DFT results

We ran DD-RSH-CAM with spin-orbit coupling on BaGaF5 (#19) and found that its calculated DD-RSH-CAM Eg(min. direct) − Eg(fundamental) is 0.00 eV.